{"compound": "LaY2C4", "space_group": "C2/m", "system": "(111) surface", "method": "r²SCAN+rVV10", "work function [eV]": 2.59}
{"compound": "H3 Li2 Pd2", "space_group": "Cmmm", "system": "(100) face", "method": "r²SCAN", "work function [eV]": 3.07}
{"compound": "Ag3 Hg1", "space_group": "Pm-3m", "system": "(221) face", "method": "r²SCAN", "work function [eV]": 4.33}
{"compound": "Ag1 Al3", "space_group": "Pm-3m", "system": "(111) face", "method": "r²SCAN", "work function [eV]": 4.12}
{"compound": "L12 scandium trialuminide", "system": "(111) face", "method": "r²SCAN", "work function [eV]": 4.37}
{"compound": "Al2 Co1 Ir1 Ru2 Ti2", "space_group": "R3m", "system": "(11-20) face, no spin", "method": "GGA-PBEsol", "work function [eV]": 4.63}
{"compound": "L21 Co2MnAl", "system": "(210) face", "method": "r²SCAN", "work function [eV]": 4.34}
{"compound": "Se1 Te2 Zr1", "space_group": "P21/m", "system": "(101) face", "method": "r²SCAN+D4", "work function [eV]": 4.64}
{"compound": "LiBC", "space_group": "P63/mmc", "system": "(0001) surface", "method": "r²SCAN", "work function [eV]": 1.52}
{"compound": "Ba3 O2 Rb1", "space_group": "Cmcm", "system": "(100) face", "method": "r²SCAN", "work function [eV]": 2.24}
{"compound": "Nb1 Ni1 Os1", "space_group": "Pnma", "system": "(210) face, no spin", "method": "r²SCAN", "work function [eV]": 4.81}
{"compound": "Ca9 N2 Sn3", "space_group": "P-3m1", "system": "(10-10) face", "method": "r²SCAN", "work function [eV]": 3.29}